Calculated properties

* substitutionally Mo-doped MgZnO2 (Pmc21), Mo_Zn on 3.12% of the Zn sites, 6.6×10²⁰ cm⁻³, ordered alloy, periodic array of neutral dopants, at the undoped r2SCAN lattice, site symmetry 1, no spin-orbit coupling: r2SCAN meta-GGA (remark: not checked against measurements; another form is close in energy, and other methods may prefer it) calculated band centre of the majority-spin Mo d impurity band in the band gap above the VBM 1.67 eV, calculated lower band edge of the majority-channel Mo d gap level with respect to the VBM 1.56 eV, calculated majority-spin Mo d gap-level top, E − E_VBM 1.77 eV, occupancy of the majority-spin Mo d-like gap state 100 %, localisation on the Mo atom of the majority-spin in-gap Mo d band 77 %